PET-OMAD-S (machine-learned potential) predicts that Hf1 N3 Ta1 W1 (space group P3m1, No. 156) (remark: without LO-TO splitting) has a highest-frequency Γ mode without LO–TO splitting of 608 cm-1.

SevenNet-0 (machine-learned potential) gives Hf2 N6 Nb3 Ru1 (space group Amm2, No. 38) (remark: without LO-TO splitting) a highest-frequency Γ mode without LO–TO splitting of 652 cm-1.